trigonal Mg2CdZnO4 (space group P3m1) (P3m1 order with 20% unlike pairs) was studied in PET-OMat-S (machine-learned potential), where its energy relative to the P3m1 order with 40% unlike pairs equals 4.262 meV/atom.